Computed values

Within r²SCAN+rVV10//rev-vdW-DF2, CF2C(O)O* on Ir(111) (remark: the same calculation in rev-vdW-DF2 missed its lab check) is found to have a formation energy (gas-phase reference states: H2O, CH4, HF, H2) of 4.01 eV.

Within HSE06, N-decorated O vacancy near the interface of amorphous HfO2 on amorphous In2O3 (in the amorphous HfO2, 5.4 Å away from interface 1) (remark: one site in one model; not checked against measurements) is found to have an E_b(N) at constant q = 0 (vs. free N atom, E_b > 0 means bound) of 5.43 eV.

Within r²SCAN+rVV10, the reaction SiMe3(NMe2) → SiMe3* + NMe2* (with further changes of bonds; SiMe3(NMe2) = (dimethylamino)trimethylsilane) on hydroxylated (-111) surface of monoclinic HfO2 with terminal and bridging OH coverages of 2.3 and 2.3 nm⁻², respectively (A = 1.31 nm² per cell) (remark: other bonds change too) is found to have a bond distance of the new Si-O bond in the final state of 1.63 Å and a bond distance of the new N-Hf bond in the final state of 2.36 Å.

Interstitial N in α-quartz SiO2 (space group P3221) (charge +1) was studied in r2SCAN (remark: such values missed their lab check), where its initial-state chemical shift of the oxygen 1s binding energy, referenced to the perfect host, for the atom with the 3rd highest value among 4 distinct kinds located 3.1 Å from the centre of the defect equals 0.78 eV, its O 1s BE(defective) − BE(pristine), initial state only, single atom, 2nd highest value of 4 kinds of site at 3.1 Å from the defect centre equals 0.84 eV, its mean initial-state O 1s core-level shift (ΔBE) from the perfect lattice for 2 atoms in the shell 3.1 Å from the defect center, highest in value of the shell's 4 environments equals 1.44 eV and its initial-state O 1s core-level shift ΔE_B with respect to the perfect crystal for the atom at 3.3 Å from the defect centre equals 1.37 eV.